Q: What does RPBE//r2SCAN+rVV10 give for the reaction O-H* + O-GaMe2* → (O)2GaMe* + CH4 (later ligand exchange; following O-H* + GaMe3 → O-GaMe2* + CH4; the grafted Ga is bonded to one O and one OH of the surface) on hydroxylated (0001) surface of α-Al2O3 with a bridging OH density of 15.3 nm⁻² (surface cell area 1.37 nm²) (remark: r2SCAN+rVV10 missed its lab check on barriers)?
A: The activation energy Ea is 1.25 eV and the reverse activation energy from the adsorbed products is 2.12 eV.

Task: estimate the rev-vdW-DF2//r2SCAN+rVV10 result for the etch step (*Si)2(*SiCl)Si• + HBr(g) → (*Si)2(*SiCl)SiBr + H(g) (the dangling bond taking Br from HBr) on Si(100)(2×1)-Cl, one Cl atop each dimer atom (surface unit cell of 1.18 nm²) (remark: r2SCAN+rVV10 missed its lab check on barriers; semilocal DFT tends to lower or remove radicals' barriers).
Answer: intrinsic activation energy (relative to the adsorbed reactant) 0.65 eV, transition-state energy relative to the separated reactants 0.38 eV, reverse activation energy from the adsorbed products 0.01 eV and effective barrier including desorption, defined as the largest rise from any state to a later state 0.72 eV

Q: What does RPBE//r2SCAN+rVV10 give for the etch step (*O)3SiCl + HCl(g) → (*O)2SiCl2 + *OH (HCl breaking the Si-O back bond) on α-cristobalite SiO2(101) with 4.9 single silanols per nm² (1.63 nm² cell) (remark: r2SCAN+rVV10 missed its lab check on barriers)?
A: The energy barrier from the adsorbed reactants to the transition state is 1.81 eV, the transition-state energy relative to the separated reactants is 1.74 eV and the reverse barrier height is 0.42 eV.

Task: estimate the optB88-vdW//r2SCAN+rVV10 result for the reaction [C11H19O2]* + Ru(EtCp)2 → EtCp* + [C11H19O2]Ru(EtCp) (Ru(EtCp)2 = bis(ethylcyclopentadienyl)ruthenium) at a full inhibitor layer of 2,2,6,6-tetramethyl-3,5-heptanedione (enol) (bound by Hthd + NH2* → C11H19O2* + NH3; 1.7 per nm²), less one molecule per cell, on amorphous Si3N4 film surface with NH2 and NH site densities of 4.3 and 4.3 nm⁻², respectively (1.16 nm² surface unit cell) (remark: not checked against measurements; crowded by its periodic images; from a constrained structure, not a true saddle; its edge-sharing tetrahedra may be unusually reactive; one patch of a glass that a learned potential made; the reference layer relaxed to a lower form; the slab has a lower form).
Answer: Ea from the adsorbed state 7.28 eV

Task: estimate the optB88-vdW//r2SCAN+rVV10 result for the reaction SiMe2(C2H4CF3)(NMe2) → SiMe2(C2H4CF3)* + NMe2* (SiMe2(C2H4CF3)(NMe2) = (dimethylamino)dimethyl(3,3,3-trifluoropropyl)silane) on bare (111) face of copper (0.88 nm² surface unit cell) (remark: r2SCAN+rVV10 missed its lab check on barriers; crowded by its periodic images).
Answer: Ea from the adsorbed state 1.88 eV and transition-state energy relative to the separated reactants 0.86 eV

Q: What does HSE06-D3(BJ)//r2SCAN+rVV10 give for the reaction I* + H* → HI(g) (recombinative desorption) at neighbouring atoms of two dimers in one row (Ge-I and Ge-H) on otherwise H-covered Si(001)-2×1 (2.36 nm² cell) (remark: r2SCAN+rVV10 missed its lab check on barriers; no saddle was found)?
A: The activation energy Ea is 2.85 eV.

Task: estimate the optB88-vdW//r2SCAN+rVV10 result for the reaction Hf(NEtMe)4 → HfC12H32N4(H)* (in which the surface's O-H bond parts, with what it took from the surface in brackets; Hf(NEtMe)4 = tetrakis(ethylmethylamido)hafnium) at a full inhibitor layer of acetylacetone (enol) (bound by Hacac + OH* → C5H7O2* + H2O; 3.3 per nm²), less one molecule per cell, on a-HfO2 (6.7 OH/nm²) (1.19 nm² surface unit cell) (remark: not checked against measurements; crowded by its periodic images; one patch of a glass that a learned potential made).
Answer: Ea from the adsorbed state 1.16 eV

Task: estimate the optB88-vdW//r2SCAN+rVV10 result for the reaction [C6H17N2Si]* + MoO2Cl2 → Cl* + [C6H17N2Si]MoO2Cl* at a full inhibitor layer of bis(dimethylamino)dimethylsilane (bound by SiMe2(NMe2)2 → SiC6H17N2* + ½ H2; 1.9 per nm²) on bare (0001) face of ruthenium (1.57 nm² surface unit cell) (remark: not checked against measurements; from a constrained structure, not a true saddle; the adsorbed precursor is ionized, so this holds only at about one per cell).
Answer: Ea from the adsorbed state 1.12 eV

Q: What does rev-vdW-DF2//r2SCAN+rVV10 give for the reaction Mo(cht)(CO)3 → Mo(cht)(CO)2* + CO (Mo(cht)(CO)3 = tricarbonyl(cycloheptatriene)molybdenum) on a-Ta2O5 (4.7 OH/nm²) (1.27 nm² surface unit cell) (remark: r2SCAN+rVV10 missed its lab check on barriers; one patch of a glass that a learned potential made; other bonds change too; the slab has a lower form)?
A: The Ea from the adsorbed state is 1.66 eV and the transition-state energy relative to the separated reactants is 0.44 eV.

Task: estimate the RPBE//r2SCAN+rVV10 result for the ligand transfer O* + NbCl5 → O-NbCl4* + Cl*, which hands Cl to a top Mo atom (originally bonded to 6 O) on bare (010) surface of α-MoO3 (surface unit cell of 1.29 nm²) (remark: not checked against measurements; no saddle was found; the slab may be too thin).
Answer: intrinsic activation energy (relative to the adsorbed reactant) 1.33 eV and overall barrier height, max(Ej − Ei) for state j after state i 1.82 eV

Task: estimate the HSE06-D3(BJ)//r2SCAN+rVV10 result for the reaction H* + H* → H2(g) (recombinative desorption) at neighbouring atoms of two dimers in one row (Si-H and Sn-H) on Si(001)-(2×1), bare except at the reaction site (surface cell area 2.36 nm²) (remark: r2SCAN+rVV10 missed its lab check on barriers; a state with two lone dangling bonds may have a lower, spin-polarized form).
Answer: activation energy Ea 1.58 eV and reverse activation energy from the adsorbed products 0.41 eV